DFT results

| crystal | space group | case | functional | result |
|---|---|---|---|---|
| TaYLa2O7 | Cmmm | - | MACE-MPA-0 (machine-learned potential) | lowest optical phonon at the zone centre (negative if imaginary) -111.9 cm⁻¹ |
| Al2GaYN4 | P-42m | lattice fixed to that of ScGaAl2N4 | PET-OMAD-S+D3(BJ) (machine-learned potential) | lowest optical phonon at the zone centre (negative if imaginary) 139.8 cm⁻¹ |
| lanthanum copper oxyselenide | P4/nmm | -1.5% biaxial strain in (110), no Poisson relaxation | PBEsol | lowest optical phonon at the zone centre (negative if imaginary) 59.47 cm⁻¹; mean electronic relative permittivity 8.354; long-wavelength refractive index (mean over directions) 2.890 |
| Pb2SnTiO6 | R3m | +1% biaxial strain in the (0001) plane | PBE | lowest optical phonon at the zone centre (negative if imaginary) -87.70 cm⁻¹; mean electronic relative permittivity 6.644; long-wavelength refractive index (mean over directions) 2.578; birefringence (extraordinary less ordinary index) -0.050 |
| strontium titanium trioxide | R3m | - | PBE | lowest optical phonon at the zone centre (negative if imaginary) 122.1 cm⁻¹ |
| tantalum(IV) carbide | P63/mmc | - | rev-vdW-DF2 | lowest optical phonon at the zone centre (negative if imaginary) 172.0 cm⁻¹ |
| PbTiO2Se | Pmm2 | - | SevenNet-0 (machine-learned potential) | lowest optical phonon at the zone centre (negative if imaginary) -86.10 cm⁻¹ |
| W4Se5Te3 | Cm | - | MACE-MPA-0+D3(BJ) (machine-learned potential) | lowest optical phonon at the zone centre (negative if imaginary) 21.73 cm⁻¹ |